Compound & Theory & Remark & Standard deviation over sites of the energy as a hydroxyl beside two trapped electrons less that as a hydride (charge -1) [eV] \\
\hline
H interstitial in amorphous In-Ti-O (In:Ti = 5:1) & HSE06 & a learned potential made the glass; not checked against measurements; some of its traps are shallow in r2SCAN, and may ionise in a larger cell & 0.41 \\
H interstitial in amorphous Al-Sn-Zn-O (Al:Sn:Zn = 1:2:4) & HSE06 (relaxed in HSE06) & a learned potential made the glass; not checked against measurements; some of its traps are shallow in r2SCAN, and may ionise in a larger cell & 0.42 \\